Within DFT-r2SCAN, substitutional Cu on Si sites at the WSi₂(110)/TiN(111) interface (tetragonal WSi₂, N-terminated TiN) (energetically preferred site, 0.71 nm² of interface per solute atom, 4:9 surface cells matched at 0.2°, mismatch strain of 1.2% and 0.4% taken up by TiN) (remark: an idealized interface, with no sites tried inside the TiN) is found to have a smallest Cu-Si spacing around the Cu solute of 2.41 Å, a smallest Cu-W spacing around the Cu solute of 2.69 Å, a Bader charge on the Cu solute atom of 0.01 e and a volume of the Voronoi polyhedron around the Cu solute of 16.2 Å³.